{"formula": "LiMgTeI", "sg": "P3m1, No. 156", "xc": "PET-OMAD-S (machine-learned potential)", "compression modulus [GPa]": 24}
{"formula": "PbSiTeO6", "sg": "P312", "xc": "GGA-PBEsol", "second-order elastic constant C13 [GPa]": 64.29, "second-order elastic constant C33 [GPa]": 139.3, "second-order elastic constant C44 [GPa]": 44.69, "Poisson's ratio (Voigt–Reuss–Hill average)": 0.296, "vL (polycrystal) [km s⁻¹]": 5.512, "transverse wave speed cT in a polycrystalline solid [km s⁻¹]": 2.969}
{"formula": "Rb₃NbSeTe₃", "sg": "R3m, No. 160", "case": "ε_biax = +2.4% in the (0001) plane, all other strains zero", "xc": "evGW0@r²SCAN", "theoretical minimum direct band gap [eV]": 3.018}
{"formula": "AlGa₂PAs₂", "sg": "I4̄m2, No. 119", "xc": "GGA-PBEsol", "volume per atom [A^3/atom]": 21.8}
{"formula": "CaPt₃Al₂", "sg": "P6/mmm, No. 191", "xc": "MACE-MPA-0 (machine-learned potential)", "second-order elastic constant C44 [GPa]": 55.85, "highest zone-center phonon frequency of the computed cell [1/cm]": 345.6, "Poisson's ratio (Voigt–Reuss–Hill average)": 0.285, "vL (polycrystal) [km s⁻¹]": 4.461, "transverse wave speed cT in a polycrystalline solid [km s⁻¹]": 2.447, "elastic-constant Debye temperature TD [K]": 309.8}
{"formula": "CaCd₂ZnTe₄", "sg": "R3m, No. 160", "xc": "GGA-PBEsol", "remark": "without LO-TO splitting", "top zone-centre optical mode [1/cm]": 221}
{"formula": "Ta₂Nb₂AsN₃", "sg": "Pmm2, No. 25", "xc": "r²SCAN", "volume per atom [A^3/atom]": 12.4}
{"formula": "In₄Co₄BiSb₃", "sg": "P4̄3m, No. 215", "xc": "GGA-PBEsol", "mean density of states in a window of roughly ±0.4 eV centred on EF [states/eV per atom]": 0.746}